Calculated properties

PBE+D3(BJ) gives copper gallium bromide (CuGaBr$_{4}$) (space group C2/m) a formation energy of -0.73 eV/atom.
MACE-MPA-0 (machine-learned potential) predicts that ordered Ge$_{0.5}$Si$_{2}$Sn$_{0.5}$C$_{2}$ (space group Imm2) has a formation energy of 0.14 eV/atom.
DFT (PBE) predicts that AuCu2Ti (space group F-43m) has a formation energy of -0.16 eV/atom.
optB86b-vdW predicts that full-Heusler NbFe$_{2}$Al (space group Fm-3m) has a formation energy of -0.43 eV/atom.
DFT (PBE) gives Ca2SmFe6Zn9 (space group P6/mmm) a formation energy of -0.02 eV/atom.
SCAN predicts that Cr$_{2}$OSBr$_{2}$ (space group Pmm2) (remark: doubtful: it includes the strain energy of another functional's geometry) has a formation energy of -1.39 eV/atom.
PET-OMat-S (machine-learned potential) predicts that titanium tungsten silicide (TiW$_{3}$Si$_{8}$) (space group Immm) has a formation energy of -0.36 eV/atom.
PET-OMat-S+D3(BJ) (machine-learned potential) predicts that indium gallium nitride (In$_{2}$GaN$_{3}$) (space group Cmc2$_{1}$) has a formation energy of -0.23 eV/atom.
DFT (PBEsol) gives Cs$_{2}$HfCl$_{3}$I$_{3}$ (space group R3m) a formation energy of -1.78 eV/atom.
DFT (PBEsol) predicts that ordered Hf$_{0.4}$Ti$_{0.6}$N (space group I4/mmm) has a formation energy of -1.87 eV/atom.
DFT (PBEsol) predicts that cubic BaNbO$_{3}$ has a formation energy of -2.97 eV/atom.
DFT (PBEsol) gives LiNi3Cu3Ge (space group Amm2) a formation energy of -0.10 eV/atom.